Formula	System	Theory	Remark	Result
the gas-phase reaction Ru(nacnac)2 → Ru(nacnac) + nacnac	nacnac: N,N'-dimethyl-2,4-pentanediiminato	r²SCAN-D4//PBE0-D3(BJ)	not checked against measurements; a ground state's spin is unsure	bond dissociation enthalpy at 298 K 421.9 kJ/mol
gas-phase reaction MoCl5(OSiMe3) → MoCl5 + OSiMe3	-	ωB97M-V//PBE0-D3(BJ)	not checked against measurements; unsure, as CCSD(T) disagrees	bond dissociation enthalpy at 298 K 220.9 kJ/mol; G(products) − G(reactants) at 298 K and 1 bar 166 kJ/mol; G(products) − G(reactants) at 500 K and 1 bar 126 kJ/mol; G(products) − G(reactants) at 700 K and 1 bar 86 kJ/mol
gas-phase reaction TeF → Te + F	-	ωB97M(2)//PBE0-D3(BJ)	spin-orbit coupling is treated only roughly	bond dissociation enthalpy at 298 K 343.1 kJ/mol
the gas-phase reaction AlF3(PMe3) → AlF3 + PMe3	-	PBE0-D3(BJ)	this method missed its lab check	bond dissociation enthalpy at 298 K 156.4 kJ/mol; ΔrS(298 K, 1 bar) 147 J/(mol K)
the gas-phase reaction GeH2(NCMe) → GeH2 + MeCN	NCMe: acetonitrile	ωB97M(2)//PBE0-D3(BJ)	not checked against measurements	bond dissociation enthalpy at 298 K 65.2 kJ/mol
gas-phase reaction GaH3(thf) → GaH3 + THF	thf: tetrahydrofuran	CCSD(T)//PBE0-D3(BJ)	-	bond dissociation enthalpy at 298 K 73.0 kJ/mol
the gas-phase reaction Ge(nPr)4 → Ge(nPr)3 + nPr	-	ωB97M-V//PBE0-D3(BJ)	-	bond dissociation enthalpy at 298 K 323.8 kJ/mol; G(products) − G(reactants) at 298 K and 1 bar 259 kJ/mol; G(products) − G(reactants) at 500 K and 1 bar 212 kJ/mol; G(products) − G(reactants) at 700 K and 1 bar 165 kJ/mol
the gas-phase reaction Co(iPr-amd)3 → Co(iPr-amd)2 + iPr-amd	iPr-amd: N,N'-diisopropylacetamidinato	ωB97M-V//PBE0-D3(BJ)	not checked against measurements; the functionals disagree widely	bond dissociation enthalpy at 298 K 160.6 kJ/mol; G(products) − G(reactants) at 298 K and 1 bar 70 kJ/mol; G(products) − G(reactants) at 500 K and 1 bar 12 kJ/mol; G(products) − G(reactants) at 700 K and 1 bar -43 kJ/mol
gas-phase reaction AsH2(tBu) → AsH(tBu) + H	-	r²SCAN-D4//PBE0-D3(BJ)	-	bond dissociation enthalpy at 298 K 301.2 kJ/mol
the gas-phase reaction Mo(NtBu)2(OH)2 → Mo(NtBu)2(OH) + OH	-	ωB97M(2)//PBE0-D3(BJ)	not checked against measurements	bond dissociation enthalpy at 298 K 431.2 kJ/mol
gas-phase reaction Pt(hfac)2 → Pt(hfac) + hfac	hfac: hexafluoroacetylacetonato	r²SCAN-D4//PBE0-D3(BJ)	not checked against measurements	bond dissociation enthalpy at 298 K 493.8 kJ/mol
the gas-phase reaction AsCl2(NCO) → AsCl2 + NCO	-	r²SCAN-D4//PBE0-D3(BJ)	not checked against measurements	bond dissociation enthalpy at 298 K 304.9 kJ/mol
gas-phase reaction Pd(allyl)2 → Pd(allyl) + allyl	-	CCSD(T)//PBE0-D3(BJ)	not checked against measurements; the program warned about an electronic state	bond dissociation enthalpy at 298 K 323.9 kJ/mol
gas-phase reaction InMe2(SiH3) → InMe(SiH3) + Me	-	r²SCAN-D4//PBE0-D3(BJ)	not checked against measurements	bond dissociation enthalpy at 298 K 235.6 kJ/mol
gas-phase reaction Hf(NMe2)3(hfac) → Hf(NMe2)3 + hfac	hfac: hexafluoroacetylacetonato	ωB97M-V//PBE0-D3(BJ)	not checked against measurements	bond dissociation enthalpy at 298 K 559.1 kJ/mol; G(products) − G(reactants) at 298 K and 1 bar 490 kJ/mol; G(products) − G(reactants) at 500 K and 1 bar 442 kJ/mol; G(products) − G(reactants) at 700 K and 1 bar 395 kJ/mol
the gas-phase reaction Cu(C5Me5) → Cu + C5Me5	-	r²SCAN-D4//PBE0-D3(BJ)	not checked against measurements	bond dissociation enthalpy at 298 K 171.4 kJ/mol
gas-phase reaction Zr(NMe2)3 → Zr(NMe2)2 + NMe2	-	ωB97M-V//PBE0-D3(BJ)	not checked against measurements; spin-contaminated; a ground state's spin is unsure	bond dissociation enthalpy at 298 K 373.7 kJ/mol; G(products) − G(reactants) at 298 K and 1 bar 322 kJ/mol; G(products) − G(reactants) at 500 K and 1 bar 285 kJ/mol; G(products) − G(reactants) at 700 K and 1 bar 249 kJ/mol
gas-phase reaction GeMe2(NMe2)2 → GeMe(NMe2)2 + Me	-	ωB97M(2)//PBE0-D3(BJ)	-	bond dissociation enthalpy at 298 K 330.2 kJ/mol
gas-phase reaction SnCl3Br → SnCl3 + Br	-	ωB97M(2)//PBE0-D3(BJ)	-	bond dissociation enthalpy at 298 K 301.0 kJ/mol
gas-phase reaction CoMe(CO)4 → CoMe(CO)3 + CO	-	ωB97M-V//PBE0-D3(BJ)	this method missed its lab check; a ground state's spin is unsure	bond dissociation enthalpy at 298 K 106.3 kJ/mol; G(products) − G(reactants) at 298 K and 1 bar 54 kJ/mol; G(products) − G(reactants) at 500 K and 1 bar 19 kJ/mol; G(products) − G(reactants) at 700 K and 1 bar -15 kJ/mol
gas-phase reaction Si(NMe2)3(OiPr) → Si(NMe2)2(OiPr) + NMe2	-	PBE0-D3(BJ)	not checked against measurements	bond dissociation enthalpy at 298 K 396.7 kJ/mol; ΔrS(298 K, 1 bar) 212 J/(mol K)
gas-phase reaction WCl2 → WCl + Cl	-	ωB97M-V//PBE0-D3(BJ)	a ground state's spin is unsure	bond dissociation enthalpy at 298 K 440.4 kJ/mol; G(products) − G(reactants) at 298 K and 1 bar 407 kJ/mol; G(products) − G(reactants) at 500 K and 1 bar 383 kJ/mol; G(products) − G(reactants) at 700 K and 1 bar 359 kJ/mol
gas-phase reaction ZrCp2I2 → ZrCp2I + I	-	ωB97M(2)//PBE0-D3(BJ)	not checked against measurements	bond dissociation enthalpy at 298 K 291.2 kJ/mol
gas-phase reaction AlMe2 → AlMe + Me	-	ωB97M(2)//PBE0-D3(BJ)	not checked against measurements	bond dissociation enthalpy at 298 K 181.9 kJ/mol
gas-phase reaction AsH2(NHtBu) → AsH2 + NHtBu	-	ωB97M-V//PBE0-D3(BJ)	not checked against measurements	bond dissociation enthalpy at 298 K 245.6 kJ/mol; G(products) − G(reactants) at 298 K and 1 bar 193 kJ/mol; G(products) − G(reactants) at 500 K and 1 bar 157 kJ/mol; G(products) − G(reactants) at 700 K and 1 bar 122 kJ/mol
the gas-phase reaction IrH(PF3)4 → Ir(PF3)4 + H	-	ωB97M-V//PBE0-D3(BJ)	not checked against measurements	bond dissociation enthalpy at 298 K 356.1 kJ/mol; G(products) − G(reactants) at 298 K and 1 bar 312 kJ/mol; G(products) − G(reactants) at 500 K and 1 bar 282 kJ/mol; G(products) − G(reactants) at 700 K and 1 bar 252 kJ/mol
gas-phase reaction GeMe3(SH) → GeMe3 + SH	-	r²SCAN-D4//PBE0-D3(BJ)	not checked against measurements	bond dissociation enthalpy at 298 K 338.9 kJ/mol
the gas-phase reaction Zr(iBu)(NMe2)3 → Zr(NMe2)3 + iBu	-	CCSD(T)//PBE0-D3(BJ)	not checked against measurements	bond dissociation enthalpy at 298 K 295.4 kJ/mol
gas-phase reaction Rh(acac)(C2H4)2 → Rh(C2H4)2 + acac	acac: acetylacetonato	CCSD(T)//PBE0-D3(BJ)	not checked against measurements	bond dissociation enthalpy at 298 K 381.3 kJ/mol
the gas-phase reaction ZnMe(SH) → ZnMe + SH	-	ωB97M(2)//PBE0-D3(BJ)	not checked against measurements	bond dissociation enthalpy at 298 K 365.7 kJ/mol
gas-phase reaction Mo(OiPr)6 → Mo(OiPr)5 + OiPr	-	r²SCAN-D4//PBE0-D3(BJ)	not checked against measurements	bond dissociation enthalpy at 298 K 242.1 kJ/mol
the gas-phase reaction InMe2Et → InMe2 + Et	-	ωB97M(2)//PBE0-D3(BJ)	not checked against measurements	bond dissociation enthalpy at 298 K 248.1 kJ/mol